Calculated properties

crystal, symmetry, case, method, result
ordered Cd0.5Zn0.5S0.5Se0.5, No. 25, -, r2SCAN, crystal density 5.010 g/cm3; average nearest-neighbor distance ⟨dNN⟩ 2.436 Å; lattice constant a 4.027 Å; cell parameter along the b axis 4.079 Å; lattice constant c 5.827 Å; mean bond length between the Zn site and its 4 nearest neighbours 2.415 Å
NbRu2Ti, No. 123, "(001) biaxial strain, ε = +2%", PBEsol, "density of states within about 0.2 eV of the Fermi energy 0.920 states/eV per atom; mean magnitude of the group velocity on the Fermi surface 3.478 10⁵ m/s; energy relative to the unstrained structure 9.472 meV/atom; average in-plane normal stress (+ tensile, − compressive) 5.859 GPa"
Hf9Mn8Ni3, No. 87, -, PBE, largest single-site spin moment (m_max) 1.050 μ_B
SnI2, -, sheet, PET-OMAD-S (machine-learned potential), mean in-plane stiffness (2D Young's modulus) 12.79 N/m